With r2SCAN shifted to the HSE06 gap, we obtain for KTlRhF6 (No. 149) a theoretical maximum power conversion efficiency of a 0.5 μm thick solar cell from direct absorption of 9.6 %.